DFT results

Compound, Space group, Method, "E_mix (ref. GaAlSb2 and InAlSb2, both P-4m2) [meV per atom]", Directional harmonic mean hole mass ⟨1/m_h*⟩⁻¹ [mₑ], VRH shear modulus G [GPa], Young's modulus E in the Hill approximation [GPa], max. Γ phonon freq. (computed cell) [cm⁻¹], Hill-averaged Poisson ratio
tetragonal ordered In0.25Ga0.25Al0.5Sb, "I-42m, tetragonal", PBE, -0.463, 0.064, 26.84, 67.25, 313.1, 0.253